Simulation summary

Crystal	Symmetry	System	Theory	Result
Ta2VCN2	No. 38	(010) surface, 18.1 Å thick film	DFT (PBE)	work function 4.25 eV
intermetallic LiRh	No. 187	Vac_Rh^{×} center, Li-rich limit, 36-atom supercell	DFT (PBEsol)	E_f 1.66 eV
SnSi2CGe2	No. 156	Vac_Sn^{×} center, 24-atom cell, chemical potentials of the pure elements	DFT (PBEsol)	E_f 3.82 eV
tetragonal LaC2	I4/mmm	(001) surface, 13.1 Å film	DFT (PBE)	surface energy 0.78 J m⁻²